At the r2SCAN+rVV10 with HSE06 band edges level, BiOBr/SnS₂ bilayer (remark: this method failed a lab check: barrier for holes) shows a barrier height for holes going from the bottom layer to the top layer of 0.569 eV.